First-principles data

Task: estimate the r²SCAN, with the LDA for the positron, unrelaxed result for Ni8O7 (space group Fm-3m, cubic) (vacancy: Ni1).
Answer: positron lifetime with Ni1 missing 164 ps